First-principles data

Formula; Symmetry; Case; Functional; Result
Cu3Au-type Pt3Hf; -; -; MACE-MPA-0 (machine-learned potential); "shear modulus (Hill average) 108.3 GPa; Young's modulus (Hill average) 284.3 GPa; elastic constant C11 372.8 GPa; elastic constant C12 193.2 GPa; elastic constant C44 122.8 GPa; Poisson's ratio (Hill average) 0.313"
Ba4SiI4; C2/m, monoclinic; -; PET-MAD-S 1.6 (machine-learned potential); "shear modulus (Hill average) 6.32 GPa; Young's modulus (Hill average) 15.77 GPa; Poisson's ratio (Hill average) 0.248; longitudinal speed of sound in a polycrystal 2.136 km/s; transverse speed of sound in a polycrystal 1.236 km/s; elastic Debye temperature 112.1 K"
K2PdH6; Fm-3m; -; PBEsol; "shear modulus (Hill average) 9.13 GPa; Young's modulus (Hill average) 23.16 GPa; elastic constant C11 28.56 GPa; elastic constant C12 10.74 GPa; elastic constant C44 9.27 GPa"
Sn2PbCdS4; Cmmm; -; r²SCAN; "shear modulus (Hill average) 27.70 GPa; Young's modulus (Hill average) 72.55 GPa; Poisson's ratio (Hill average) 0.309; longitudinal speed of sound in a polycrystal 4.107 km/s; transverse speed of sound in a polycrystal 2.158 km/s; elastic Debye temperature 249.4 K"
Ni2MnAs; P4/mmm, tetragonal; -; PET-OMat-S (machine-learned potential); "shear modulus (Hill average) 49.88 GPa; Young's modulus (Hill average) 130.1 GPa; elastic constant C11 158.4 GPa; elastic constant C12 61.58 GPa; elastic constant C13 94.69 GPa; elastic constant C33 197.4 GPa"
ordered Mg0.75Zn0.25Se0.75Te0.25; Pmm2, orthorhombic; at the lattice parameters of Cd3ZnSe3Te; MACE-MPA-0 (machine-learned potential); "shear modulus (Hill average) 18.11 GPa; Young's modulus (Hill average) 45.69 GPa; Poisson's ratio (Hill average) 0.262; longitudinal speed of sound in a polycrystal 4.021 km/s; transverse speed of sound in a polycrystal 2.284 km/s; elastic Debye temperature 243.1 K"
silver tetracyanoborate; P-43m, cubic; -; r²SCAN; "shear modulus (Hill average) 2.59 GPa; Young's modulus (Hill average) 7.60 GPa; elastic constant C11 38.08 GPa; elastic constant C12 35.74 GPa; elastic constant C44 4.39 GPa"
B6P3AsSb2; P3m1, trigonal; -; r²SCAN; "shear modulus (Hill average) 125.4 GPa; Young's modulus (Hill average) 287.7 GPa; elastic constant C11 309.3 GPa; elastic constant C12 51.82 GPa; elastic constant C13 38.72 GPa"